## quadruple perovskite CeCu3Cr4O12
r2SCAN+U results
enthalpy of formation: -2.04 eV atom⁻¹